Q: What does r²SCAN give for orthorhombic scandium cobalt silicide Sc2CoSi in Amm2?
A: The maximum spin moment within an atomic sphere is 1.27 μ_B.